Computed values

compound	case	functional	remark	result
Si dangling bond (backed by three Si) with added SH near the interface of nitrided SiO2 on Si(001)	distance from interface 1 into the Si: 1.4 Å	DFT (r2SCAN)	one site in one model; the site was built around H, so may be tight; a lower structure may be missing; its depth differs with its charge; not checked against measurements	passivation reaction energy (negative if exothermic) exchanging atoms with orthorhombic S8 and H2 molecules (Fermi level at mid-gap of Si) -1.55 eV; passivation reaction energy (negative if exothermic) from H2S, releasing 1/2 H2 (Fermi level at mid-gap of Si) -1.27 eV
Si dangling bond (backed by three C) with added SH near the interface of nitrided SiO2 on the polar faces of 4H-SiC	0.7 Å inside 4H-SiC at interface 1 with nitrided SiO₂ (Si face, (0001))	HISS	one site in one model; the site was built around H, so may be tight; a lower structure may be missing; its depth differs with its charge; not checked against measurements	passivation reaction energy (negative if exothermic) exchanging atoms with orthorhombic S8 and H2 molecules (Fermi level at mid-gap of 4H-SiC) -2.00 eV; passivation reaction energy (negative if exothermic) from H2S, releasing 1/2 H2 (Fermi level at mid-gap of 4H-SiC) -1.50 eV